AlN(0001), with NH2 on three in four of the top Al atoms and NH3 on the rest, carrying the product of N-H* + Ru(EtCp)(dmpd) → N-Ru(EtCp)* + Hdmpd, reaction Ru(EtCp)* + H2 → RuH* + EtCpH, 1.00 nm² cell, gas at 10 Pa / transition-state theory on rev-vdW-DF2//r²SCAN+rVV10 (remark: not checked against measurements; a structure isn't fully relaxed; the polar slab has an unscreened field; the precursor's own reaction is doubtful) / Arrhenius activation energy of desorption of the gaseous product (250 °C) 2.13 eV / log10 of the rate constant of desorption of the gaseous product in s⁻¹ (250 °C) -2.0
bare TiN(100), reaction [CH3O]* + Mo(CO)6 → [CH3O]Mo(CO)5* + CO at a full inhibitor layer of trimethoxy(propyl)silane (bound by Si(nPr)(OMe)3 → SiC5H13O2* + CH3O*; 1.7 per nm²), less one molecule per cell,, 1.78 nm² cell, gas at 10 Pa / transition-state theory on optB88-vdW//r²SCAN+rVV10 (remark: not checked against measurements; an upper limit; other bonds change too; with estimated vibrations) / Arrhenius activation energy of desorption of the gaseous product (250 °C) 1.10 eV / log10 of the rate constant of desorption of the gaseous product in s⁻¹ (250 °C) 6.7
amorphous HfO2 with 6.7 OH per nm², reaction [C6H6N]* + Hf(OiPr)4 → OiPr* + [C6H6N]Hf(OiPr)3 (Hf(OiPr)4 = tetraisopropoxohafnium) at a full inhibitor layer of aniline (bound by aniline + OH* → C6H6N* + H2O; 4.2 per nm²), 1.19 nm² cell, gas at 10 Pa / transition-state theory on r²SCAN+rVV10 (remark: not checked against measurements; one patch of a glass that a learned potential made; the separated products may be too high; with estimated vibrations) / Arrhenius activation energy of desorption of the gaseous product (250 °C) 1.02 eV / log10 of the prefactor of desorption of the gaseous product in s⁻¹ (250 °C) 20.3 / log10 of the rate constant of desorption of the gaseous product in s⁻¹ (250 °C) 10.5
clean (110) surface of tungsten, reaction [C2H6N]* + WF6 → F* + [C2H6N]WF5 at a full inhibitor layer of bis(dimethylamino)dimethylsilane (bound by SiMe2(NMe2)2 → SiC4H12N* + C2H6N*; 1.3 per nm²), in-plane cell area 1.48 nm², pressure of the gas 10 Pa / transition-state theory on r²SCAN+rVV10 (remark: not checked against measurements; other bonds change too; with estimated vibrations) / Arrhenius activation energy of desorption of the gaseous product (400 °C) 1.63 eV / log10 of the prefactor of desorption of the gaseous product in s⁻¹ (400 °C) 19.6 / log10 of the rate constant of desorption of the gaseous product in s⁻¹ (400 °C) 7.4
a-SiO2 slab with 4.1 surface OH per nm², reaction O-H* + Ru(EtCp)2 → O-Ru(EtCp)* + EtCpH (Ru(EtCp)2 = bis(ethylcyclopentadienyl)ruthenium) at a full inhibitor layer of (dimethylamino)dimethyl(octyl)silane (bound by SiMe2(nOct)(NMe2) + H* → SiC10H23* + C2H7N; 2.8 per nm²), less one molecule per cell,, in-plane cell area 1.45 nm², pressure of the gas 10 Pa / transition-state theory on optB88-vdW//r²SCAN+rVV10 (remark: not checked against measurements; one patch of a glass that a learned potential made; the reference layer relaxed to a lower form; the separated products may be too high; the slab has a lower form; with estimated vibrations) / Arrhenius activation energy of desorption of the gaseous product (250 °C) 1.04 eV / log10 of the rate constant of desorption of the gaseous product in s⁻¹ (250 °C) 10.5
bare TiSi2 (C54) (001), reaction C2H5O* → C2H4 + OH* at a full inhibitor layer of ethanol (bound by EtOH → C2H5O* + H*; 5.1 per nm²), cell footprint 1.57 nm² / transition-state theory on optB88-vdW//r²SCAN+rVV10 (remark: r2SCAN+rVV10 missed its lab check on layers' densities and losses; the slab has a lower form) / Arrhenius activation energy of desorption of the gaseous product (250 °C) 0.35 eV / log10 of the rate constant of desorption of the gaseous product in s⁻¹ (250 °C) 11.7
β-Si3N4(0001) with 6.0 OH and 6.0 NH per nm², carrying the product of O-H* + Mo(C6H6)2 → O-Mo(C6H6)(C6H6·H)*, reaction Mo(C6H6)(C6H6·H)* + H2 → Mo(C6H6·H)(H2)* + C6H6 (with the co-reactant's H-H bond parted), in-plane cell area 1.50 nm², pressure of the gas 10 Pa / transition-state theory on r²SCAN+rVV10 (remark: not checked against measurements; the slab has a lower form) / Arrhenius activation energy of desorption of the gaseous product (250 °C) 0.25 eV / log10 of the prefactor of desorption of the gaseous product in s⁻¹ (250 °C) 14.7 / log10 of the rate constant of desorption of the gaseous product in s⁻¹ (250 °C) 12.3
bare Cu(111), reaction [C4H9S]* + AlEt3 → Et* + [C4H9S]AlEt2 (AlEt3 = triethylaluminium) at a full inhibitor layer of butanethiol (bound by BuSH → C4H9S* + ½ H2; 6.1 per nm²), 1.48 nm² cell, gas at 10 Pa / transition-state theory on rev-vdW-DF2//r²SCAN+rVV10 (remark: not checked against measurements; a surface atom is drawn up, over an unknown barrier; with estimated vibrations) / Arrhenius activation energy of desorption of the gaseous product (250 °C) 0.67 eV / log10 of the rate constant of desorption of the gaseous product in s⁻¹ (250 °C) 12.0
hydroxylated rutile SnO2(110), with 4.7 terminal OH and 4.7 bridging OH per nm², reaction Ru(tmm)(CO)3 → Ru(tmm)(CO)2* + CO (Ru(tmm)(CO)3 = tricarbonyl(trimethylenemethane)ruthenium) at a full inhibitor layer of (dimethylamino)trimethylsilane (bound by SiMe3(NMe2) + H* → SiC3H9* + C2H7N; 2.3 per nm²), less one molecule per cell,, 1.29 nm² cell, gas at 10 Pa / transition-state theory on HSE06-D3(BJ)//r²SCAN+rVV10 (remark: not checked against measurements; sensitive to the slab's thickness; with estimated vibrations) / Arrhenius activation energy of desorption of the gaseous product (250 °C) 0.08 eV / log10 of the rate constant of desorption of the gaseous product in s⁻¹ (250 °C) 12.4
bare cubic TaN(100), distorted, reaction C4H10O3P* + H2O → BuPO3H2 + OH* at a full inhibitor layer of butylphosphonic acid (bound by BuPO3H2 → PC4H10O3* + ½ H2; 5.2 per nm²), in-plane cell area 1.54 nm², pressure of the gas 10 Pa / transition-state theory on rev-vdW-DF2//r²SCAN+rVV10 (remark: r2SCAN+rVV10 missed its lab check on layers' densities and losses; a structure isn't fully relaxed; its electronic state is in doubt; other bonds change too; the ideal slab's distortion is peculiar to this cell; the reference surface relaxed to a lower form) / Arrhenius activation energy of desorption of the gaseous product (250 °C) 2.26 eV / log10 of the rate constant of desorption of the gaseous product in s⁻¹ (250 °C) 0.4
(0001) face of 4H-SiC with a single hydrogen atom on every outermost silicon, reaction Si-H* + Hf(NEtMe)4 → Si-Hf(NEtMe)3* + HNEtMe (Hf(NEtMe)4 = tetrakis(ethylmethylamido)hafnium), in-plane cell area 1.56 nm², pressure of the gas 10 Pa / transition-state theory on HSE06-D3(BJ)//r²SCAN+rVV10 (remark: not checked against measurements; on the hexagonally stacked one of this polytype's two terraces) / Arrhenius activation energy of desorption of the gaseous product (250 °C) 0.40 eV / log10 of the rate constant of desorption of the gaseous product in s⁻¹ (250 °C) 12.1
Cu2O(100) with 5.6 bridging OH per nm² (a model of copper's native oxide), carrying the product of O-H* + Ru(EtCp)(dmpd) → O-Ru(EtCp)* + Hdmpd, reaction Ru(EtCp)* + H2 → RuH* + EtCpH, in-plane cell area 1.43 nm², pressure of the gas 10 Pa / transition-state theory on HSE06-D3(BJ)//r²SCAN+rVV10 (remark: not checked against measurements; the precursor's own reaction is doubtful) / Arrhenius activation energy of desorption of the gaseous product (250 °C) 2.60 eV / log10 of the rate constant of desorption of the gaseous product in s⁻¹ (250 °C) -5.2